Calculated properties

crystal & functional & remark & result \\
\hline
the reaction CCHCHCC* → CHCHCC* + C* on Mo(111) & harmonic transition-state theory on rev-vdW-DF2 & this method missed its lab check on barriers; a much lower path may exist & log10 of the forward rate constant in s⁻¹ (200 °C) 0.5; log10 of the forward rate constant in s⁻¹ (300 °C) 2.7; log10 of the forward rate constant in s⁻¹ (400 °C) 4.3; log10 of the backward rate constant in s⁻¹ (300 °C, per site at unit coverages) 3.2 \\
the reaction cyclo[C(CH2CH3)(O)CHCHCHCH]* + O* → cyclo[C(CH2CH3)(O)CHCCHCH]* + OH* on Ir(211) & harmonic transition-state theory on r2SCAN+rVV10//rev-vdW-DF2 & the same calculation in rev-vdW-DF2 missed its lab check on barriers & log10 of the forward rate constant in s⁻¹ (200 °C, per site at unit coverages) -9.4; log10 of the forward rate constant in s⁻¹ (300 °C, per site at unit coverages) -5.5; log10 of the forward rate constant in s⁻¹ (400 °C, per site at unit coverages) -2.8; log10 of the backward rate constant in s⁻¹ (300 °C, per site at unit coverages) 0.4 \\
the reaction CC(O)O* → CO2* + C* on Ru(0001) & harmonic transition-state theory on rev-vdW-DF2 & this method missed its lab check on barriers & log10 of the forward rate constant in s⁻¹ (200 °C) 8.6; log10 of the forward rate constant in s⁻¹ (300 °C) 9.5; log10 of the forward rate constant in s⁻¹ (400 °C) 10.1; log10 of the backward rate constant in s⁻¹ (300 °C, per site at unit coverages) 6.4 \\
reaction SiH$_{2}$CH$_{3}$* → CH$_{3}$* + SiH$_{2}$* on Si-terminated PtSi(011) (axes b < a < c) & harmonic transition-state theory on RPBE//rev-vdW-DF2 & - & log10 of the forward rate constant in s⁻¹ (200 °C) -2.2; log10 of the forward rate constant in s⁻¹ (300 °C) 0.3; log10 of the forward rate constant in s⁻¹ (400 °C) 2.1; log10 of the backward rate constant in s⁻¹ (300 °C, per site at unit coverages) -0.6 \\